Simulation summary

[RPBE//rev-vdW-DF2] reaction Mo(CH2CHCH2)Cp(CO)2* → Mo(CH2CHCH2)(CO)2* + (Cp)* on Mo(110) precovered with 4.6 O per nm², supercell area of 1.75 nm² (remark: the barrier may be too high, as the path starts above the reactants' lowest state; DFT didn't follow the whole path; the clean surface's value is doubtful): transition-state destabilization relative to the clean surface, both energies referenced to the gas (positive = less stable) = 1.43 eV
[optB88-vdW//rev-vdW-DF2] reaction Ru(chd)(CO)3* → Ru(CO)3* + chd* on Ru(10-15) precovered with 11.8 H per nm², 1.69 nm² cell, chd: 1,3-cyclohexadiene (remark: the same calculation in rev-vdW-DF2 missed its lab check on clean surfaces' barriers; the clean surface was searched harder than the layer; DFT didn't follow the whole path; it binds differently on the clean surface; the clean surface's value is doubtful): transition-state destabilization relative to the clean surface, both energies referenced to the gas (positive = less stable) = 2.19 eV